Computed values

| Formula | System | Method | Remark | Result |
|---|---|---|---|---|
| H loss from CH2CHC* to give CHCHC* and H* on the Si-terminated (10-11) facet of hexagonal-phase MoSi2 | - | harmonic transition-state theory on RPBE//rev-vdW-DF2 | - | base-10 logarithm of the forward reaction rate constant in s⁻¹ at 200 °C 6.2; base-10 logarithm of the forward reaction rate constant in s⁻¹ at 300 °C 7.4; base-10 logarithm of the forward reaction rate constant in s⁻¹ at 400 °C 8.2; log10(k_rev/s⁻¹) at 300 °C, per site at unit coverages 5.4 |
| dissociation of adsorbed HCO into adsorbed CO and an adsorbed H atom on Si-terminated PtSi(011) (axes b < a < c) | - | harmonic transition-state theory on r2SCAN+rVV10//rev-vdW-DF2 | the same calculation in rev-vdW-DF2 missed its lab check on barriers | base-10 logarithm of the forward reaction rate constant in s⁻¹ at 200 °C 6.8; base-10 logarithm of the forward reaction rate constant in s⁻¹ at 300 °C 8.2; base-10 logarithm of the forward reaction rate constant in s⁻¹ at 400 °C 9.2; log10(k_rev/s⁻¹) at 300 °C, per site at unit coverages 5.5 |
| Ir(C2H4)(CO)3* → Ir(CO)3* + C2H4* on Ir(111) | - | harmonic transition-state theory on rev-vdW-DF2 | this method missed its lab check on barriers; a ligand is bound by another atom than usual; an earlier saddle may be higher | base-10 logarithm of the forward reaction rate constant in s⁻¹ at 200 °C 3.6; base-10 logarithm of the forward reaction rate constant in s⁻¹ at 300 °C 5.4; base-10 logarithm of the forward reaction rate constant in s⁻¹ at 400 °C 6.7 |
| reaction Ru(CH2CHCH2)2(cod)* + O* → Ru(CH2CHCH2)(CH2CCH2)(cod)* + OH* on Ru(0001) | cod: 1,5-cyclooctadiene | harmonic transition-state theory on optB88-vdW//rev-vdW-DF2 | the same calculation in rev-vdW-DF2 missed its lab check on barriers | log10 k_fwd (s⁻¹ per site, unit coverages) at 200 °C -0.8; log10 k_fwd (s⁻¹ per site, unit coverages) at 300 °C 1.6; log10 k_fwd (s⁻¹ per site, unit coverages) at 400 °C 3.3 |
| the reaction RhH* + H* → Rh* + H2* on Rh(111) | - | harmonic transition-state theory on optB88-vdW//rev-vdW-DF2 | the same calculation in rev-vdW-DF2 missed its lab check on barriers | log10 k_fwd (s⁻¹ per site, unit coverages) at 200 °C 6.8; log10 k_fwd (s⁻¹ per site, unit coverages) at 300 °C 8.1; log10 k_fwd (s⁻¹ per site, unit coverages) at 400 °C 9.0; log10(k_rev/s⁻¹) at 300 °C, per site at unit coverages 12.7 |
| surface reaction Ni(CH2CHCH2)* + H* → Ni* + CH3CHCH2* on the Si-terminated NiSi2(111) surface | - | harmonic transition-state theory on RPBE//rev-vdW-DF2 | the saddle is only one stage's, and another may be higher; DFT didn't follow the whole path | log10 k_fwd (s⁻¹ per site, unit coverages) at 200 °C -8.4; log10 k_fwd (s⁻¹ per site, unit coverages) at 300 °C -4.6; log10 k_fwd (s⁻¹ per site, unit coverages) at 400 °C -1.9; log10(k_rev/s⁻¹) at 300 °C, per site at unit coverages -3.1 |
| MoO2(NH3)Cl* dissociation to MoO2(NH2)Cl* and H* on the Mo/N termination of β-Mo2N(001) | - | harmonic transition-state theory on r2SCAN+rVV10//rev-vdW-DF2 | the same calculation in rev-vdW-DF2 missed its lab check on barriers | base-10 logarithm of the forward reaction rate constant in s⁻¹ at 200 °C 8.0; base-10 logarithm of the forward reaction rate constant in s⁻¹ at 300 °C 8.7; base-10 logarithm of the forward reaction rate constant in s⁻¹ at 400 °C 9.2; log10(k_rev/s⁻¹) at 300 °C, per site at unit coverages -2.0 |
| C2H2(ads) → CHC(ads) + H(ads) on the Cu(111) surface | - | harmonic transition-state theory on RPBE//rev-vdW-DF2 | - | base-10 logarithm of the forward reaction rate constant in s⁻¹ at 200 °C -3.3; base-10 logarithm of the forward reaction rate constant in s⁻¹ at 300 °C -0.3; base-10 logarithm of the forward reaction rate constant in s⁻¹ at 400 °C 1.8; log10(k_rev/s⁻¹) at 300 °C, per site at unit coverages 4.4; log10 of the fraction of gas-phase collisions with the surface that lead to reaction at 300 °C -10.8 |
| the reaction SiIN(C(CH3)(NCH3))(CH3)* → Me-amd* + SiI* on Si-terminated CoSi2(111) | Me-amd: N,N'-dimethylacetamidinate | harmonic transition-state theory on rev-vdW-DF2 | this method missed its lab check on barriers | base-10 logarithm of the forward reaction rate constant in s⁻¹ at 200 °C 1.8; base-10 logarithm of the forward reaction rate constant in s⁻¹ at 300 °C 3.7; base-10 logarithm of the forward reaction rate constant in s⁻¹ at 400 °C 5.0; log10(k_rev/s⁻¹) at 300 °C, per site at unit coverages 5.0 |
| bond-breaking step that turns adsorbed CH3CHO into adsorbed CH3CO plus hydrogen adatom on Ni/Si-terminated NiSi(111) | - | harmonic transition-state theory on rev-vdW-DF2 | this method missed its lab check on barriers | base-10 logarithm of the forward reaction rate constant in s⁻¹ at 200 °C 6.5; base-10 logarithm of the forward reaction rate constant in s⁻¹ at 300 °C 7.6; base-10 logarithm of the forward reaction rate constant in s⁻¹ at 400 °C 8.4; log10(k_rev/s⁻¹) at 300 °C, per site at unit coverages 5.7; log10 of the fraction of gas-phase collisions with the surface that lead to reaction at 300 °C 0.0 |
| the reaction Al(CH3)F2* → Al(CH3)F* + F* on Mo(321) | - | harmonic transition-state theory on r2SCAN+rVV10//rev-vdW-DF2 | the same calculation in rev-vdW-DF2 missed its lab check on barriers | base-10 logarithm of the forward reaction rate constant in s⁻¹ at 200 °C 9.7; base-10 logarithm of the forward reaction rate constant in s⁻¹ at 300 °C 10.3; base-10 logarithm of the forward reaction rate constant in s⁻¹ at 400 °C 10.7; log10(k_rev/s⁻¹) at 300 °C, per site at unit coverages 7.4; log10 of the fraction of gas-phase collisions with the surface that lead to reaction at 300 °C 0.0 |
| SiBr2Cl2(a) → SiBr2Cl(a) + Cl(a) on the Si-terminated (10-12) face of NbSi2 | - | harmonic transition-state theory on RPBE//rev-vdW-DF2 | a lower path, on which other bonds change too, may exist; the reactant is unbound in this method, so this means little | base-10 logarithm of the forward reaction rate constant in s⁻¹ at 200 °C 5.3; base-10 logarithm of the forward reaction rate constant in s⁻¹ at 300 °C 6.5; base-10 logarithm of the forward reaction rate constant in s⁻¹ at 400 °C 7.4 |